DFT results

- 2H-molybdenum disulfide [P6₃/mmc, No. 194], complex formed by hydrogen at an interstitial site and a substitutional chlorine impurity at the sulfur site, 2H phase, experimental lattice parameters, 0 charge state, Cs symmetry: RPBE H-Mo bond distance at the defect site 1.630 Å